{"compound": "LaPtAuAl2", "space_group": "P4/nmm", "system": "(100) surface, 6.6 Å film", "method": "HSE06", "E_vac − E_F [eV]": 3.77}
{"compound": "IrSbAs", "space_group": "P21/c, #14", "system": "(0 0 1) face, 11.7 Å thick layer", "method": "PBEsol", "E_vac − E_F [eV]": 4.65}